Formula	Space group	System	Theory	Remark	Result
TiCoAl	Cmcm	-	optB86b-vdW	-	density of states within about 0.2 eV of the Fermi level 0.721 states/eV per atom
rhombohedral In<sub>2</sub>TeSe	R-3m	-	PET-MAD-S 1.6 (machine-learned potential)	-	lowest optical phonon at the zone centre (negative if imaginary) 40.99 cm⁻¹
rhombohedral NaBi<sub>2</sub>TaO<sub>6</sub> (sodium bismuth tantalum oxide)	R3	W-on-Ta substitution, 1 of 4 replaced	r²SCAN	-	net spin moment of the cell 1 μB
rhombohedral W-Mo compound W<sub>5</sub>Mo<sub>3</sub>	R32	-	r²SCAN	doubtful	density of states within about 0.2 eV of the Fermi level 0.353 states/eV per atom
hexagonal La-Au-In compound LaAu<sub>2</sub>In	P6<sub>3</sub>/mmc	-	r2SCAN+D4+SOC	-	density of states within about 0.2 eV of the Fermi level 0.553 states/eV per atom
monoclinic NiHf<sub>2</sub>GeSi	C2/m	-	SevenNet-l3i5 (machine-learned potential)	-	bulk modulus 163 GPa
rhombohedral CdAt<sub>2</sub>	R-3m	atomically thin sheet, N = 2 layers	r2SCAN+rVV10	-	ionization energy 6.01 eV
ThCr2Si2-type Rh<sub>2</sub>SrAs<sub>2</sub>	-	Pb-on-As substitution, 1 of 10 replaced	WC	-	density of states within about 0.4 eV of the Fermi level 0.665 states/eV per atom
tetragonal RuNiLaBaO<sub>6</sub>	I-4	-	r²SCAN	-	volume 12.5 Å³ per atom
CsC2O2	C2/m	neutral H interstitial, 40-atom cell	r²SCAN	-	net spin moment of the cell 1 μB; largest spin moment on one atom 0.214 μB
Ga3AlP3Sb	Amm2	Ti substituting for Al, 1 in 4	r²SCAN	-	lattice constant a 3.939 Å; lattice constant b 8.026 Å; lattice constant c 11.37 Å; mean distance from the doped site to its 4 nearest neighbours 2.510 Å; change in volume per atom 0.350 %
IrRhZnSn	-	(110) film, about 9 Å thick	v2-sregTM	-	density of states within about 0.2 eV of the Fermi level 0.551 states/eV per atom
Cr3Si-type V<sub>3</sub>Ge	-	Sb-on-Ge substitution, 1 of 8 replaced	BEEF-vdW	-	substitution energy 0.55 eV
triclinic AlBr<sub>4</sub> (aluminum bromide)	P-1	neutral interstitial Li atom, supercell of 30 atoms	rVV10	-	net spin moment of the cell 1 μB; largest spin moment on one atom 0.357 μB
hexagonal Cr<sub>2</sub>RhN (chromium rhodium nitride)	P-6m2	neutral N-on-Cr antisite, pure-element reservoirs, 36-atom supercell	SevenNet-0 (machine-learned potential)	-	formation energy 2.33 eV
monoclinic NbWMoSe<sub>6</sub> (niobium tungsten molybdenum selenide)	Cm	N-on-Se substitution (site 3 of 6), 1 of 18 replaced	rVV10	-	substitution energy 0.97 eV
tetragonal Li<sub>2</sub>K<sub>2</sub>SeTe	P4mm	Sb-on-Te substitution, 1 of 4 replaced	r²SCAN	-	net spin moment of the cell 1 μB; largest spin moment on one atom 0.393 μB
tetragonal Sc<sub>2</sub>SnO<sub>2</sub> (scandium tin oxide)	I4/mmm	(100) facet, slab thickness = 7.1 Å	PBEsol	-	mean distance to the nearest neighbour 2.167 Å; distance between the film's outermost nuclei 5.686 Å; shortest distance between two atoms 1.930 Å
tetragonal PdRh<sub>2</sub>S<sub>4</sub> (palladium rhodium sulfide)	I4<sub>1</sub>/amd	neutral Rh-on-S antisite, supercell of 28 atoms	r²SCAN	-	mean outward shift of the defect site's first shell of neighbours 0.121 Å; largest shift of a host atom 0.290 Å
Mg2Zn2S3Se	R3m	Al substituting for Zn (next to 4 S), 1 in 8	PBEsol	-	substitution energy 0.84 eV
TaTi2SnS8	P2/m	-	rev-vdW-DF2	-	density of states within about 0.4 eV of the Fermi level 0.353 states/eV per atom
SrCu2Se2	P-3m1	(11-20) surface, 4.1 Å film	r2SCAN+D3(BJ)	-	ionization energy 3.84 eV
cubic Zn-Sn compound ZnSn<sub>2</sub>	Fm-3m	Cu-on-Zn substitution, 1 of 8 replaced	LDA	-	substitution energy -0.17 eV
hexagonal Sc<sub>3</sub>O (scandium oxide)	P6<sub>3</sub>/mcm	neutral O vacancy, supercell of 24 atoms, under oxygen-rich conditions	HSE06	doubtful: it includes the strain energy of another functional's geometry	formation energy 6.22 eV